DFT results

We ran LDA on K4SnPbSe2Te2 (Pm, No. 6) and found that its electron effective mass is 0.35 electron masses.
We ran PBEsol on Cs2ScInO4 (P2/m, No. 10) and found that its electron effective mass is 0.41 electron masses.